Calculated properties

LDA gives polar orthorhombic (Pca21) ZrO2 with Sc on 6.25% of the cation sites and compensating vacancies on 1.56% of the O sites ((001) film, +1% biaxial strain, one Zr30Sc2O63 SQS) (remark: not checked against measurements) a mean static k value at fixed strain of 25.3, an out-of-plane static relative permittivity of the film, strain-clamped of 26.8, a mean electronic dielectric constant of 5.44, an ε_aa(0) at fixed strain, a being the long axis of 21.7, a constant-strain static dielectric constant, b-axis component of 27.4 and a static k value along the polar c axis at fixed strain of 26.8.
r2SCAN gives polar orthorhombic (Pca21) ZrO2 with Be on 3.12% of the cation sites and compensating vacancies on 1.56% of the O sites ((111) film, 0% biaxial strain, one Zr31BeO63 SQS) (remark: not checked against measurements) a mean static k value at fixed strain of 26.8, an out-of-plane static relative permittivity of the film, strain-clamped of 29.5, a mean electronic dielectric constant of 4.94, an ε_aa(0) at fixed strain, a being the long axis of 21.9, a constant-strain static dielectric constant, b-axis component of 28.0 and a static k value along the polar c axis at fixed strain of 30.6.
r2SCAN+rVV10 gives dual cation-doped m-ZrO2 (P21/c) with Y on 12.5% and Ce on 6.25% of cation sites and charge-compensating vacancies on 3.12% of O sites (fully relaxed Zr26Y4Ce2O62 supercell, one special quasi-random structure) a mean static k value at fixed strain of 20.3, a lowest principal clamped static permittivity ε^S of 18.2, a second-largest principal static permittivity at constant strain of 20.2 and a greatest principal value of the static relative permittivity tensor at zero strain change of 22.4.
r2SCAN+rVV10 gives polar orthorhombic Hf0.5Zr0.5O2 (space group 29) with a cation-site C fraction of 12.5% (fully relaxed Hf14Zr14C4O64 supercell, one special quasi-random structure) (remark: linear only in small fields) a mean static k value at fixed strain of 22.0, an ε_aa(0) at fixed strain, a being the long axis of 17.9, a constant-strain static dielectric constant, b-axis component of 21.1 and a static k value along the polar c axis at fixed strain of 27.0.